First-principles data

amorphous InZnO_x (In/Zn = 1/3), In atom (bonded to 5 O at 2.08 to 2.31 Å), non-defective cell, melt-quench realization 3 | LAK on r2SCAN geometries (remark: such values missed their lab check, which had only other elements; a learned potential made the glass) | ¹¹⁵In nuclear quadrupole coupling constant (C_Q) 255 MHz
amorphous HfO2 with 6.7 OH per 100 Å² of surface, tetrakis(tert-butoxo)hafnium adsorbed on a full inhibitor layer of butylphosphonic acid (bound by BuPO3H2 + OH* → PC4H10O3* + H2O; 3.3 per nm²), 1.19 nm² surface unit cell, gas-phase pressure of 10 Pa | transition-state theory on HSE06-D3(BJ)//r2SCAN+rVV10 (remark: not checked against measurements; crowded by its periodic images; one patch of a glass that a learned potential made; with estimated vibrations) | common logarithm of the fraction of sites occupied by the intact molecule at equilibrium at 250 °C, disregarding reactions -8.2